Q: What does HISS give for C on O's site with added H near the interface of amorphous SiO2 on β-Ga2O3(-201) (3.2 Å from interface 1 on the β-Ga₂O₃ side) (remark: one site in one model; a metastable level in HSE06; the same calculation in HSE06 missed its lab check)?
A: The (+2/+1) trap energy level above the β-Ga₂O₃ valence band (ET − EV) is 2.58 eV and the (+1/0) trap energy level above the β-Ga₂O₃ valence band (ET − EV) is 3.50 eV.